First-principles data

3R-MoSe2 (space group R3m), freestanding sheet, layer number N = 1 by rev-vdW-DF2 → directionally averaged hole effective mass (harmonic mean) 0.661 m_0
ordered Sb2Se1.5Te1.5 (space group P2/m), freestanding sheet, layer number N = 1 by rev-vdW-DF2 (remark: doubtful: the gap is so narrow that the bands may be inverted) → directionally averaged hole effective mass (harmonic mean) 0.203 m_0
Yb4SO3 (space group Pm-3m) by revTPSS → directionally averaged hole effective mass (harmonic mean) 0.466 m_0, enthalpy of mixing ΔH_mix from the Fm-3m end members YbO and YbS 323.0 meV per atom
KCrSb2S7 (space group C2) by PBEsol → directionally averaged hole effective mass (harmonic mean) 3.673 m_0, maximum spin magnetic moment on a single atom 2.703 Bohr magnetons
Cs6Cu2SO (space group P-3m1) by PBE+D3(BJ) (remark: doubtful) → directionally averaged hole effective mass (harmonic mean) 4.965 m_0
delta-GaSe (space group P6_3mc), freestanding sheet, number of layers: 4 by revPBE+D3(BJ) → directionally averaged hole effective mass (harmonic mean) 3.008 m_0
Hf2SnGeSi4O16 (space group P-4m2) by PBE → directionally averaged hole effective mass (harmonic mean) 2.197 m_0, enthalpy of mixing ΔH_mix from the I-4m2 end members HfSnSi2O8 and HfGeSi2O8 5.030 meV per atom
Mg2CdZnO4 (space group P3m1) by LDA → directionally averaged hole effective mass (harmonic mean) 1.123 m_0, shear modulus (VRH average) 35.44 GPa, E_VRH 97.44 GPa, elastic constant C11 176.4 GPa, elastic constant C12 103.8 GPa
SnZrF6 (space group P2/c), sheet, 2 layers by LDA → directionally averaged hole effective mass (harmonic mean) 2.215 m_0
1T-SnSe2 (space group P-3m1), sheet, 4 layers by LDA → directionally averaged hole effective mass (harmonic mean) 0.936 m_0
Pb2SeSO6 (space group Pm) by LDA → directionally averaged hole effective mass (harmonic mean) 1.919 m_0
Zn3Cd2S4Se (space group Cm) by PBEsol → directionally averaged hole effective mass (harmonic mean) 0.305 m_0, enthalpy of mixing ΔH_mix from the Imm2 end members Cd5S4Se and Zn5S4Se 9.618 meV per atom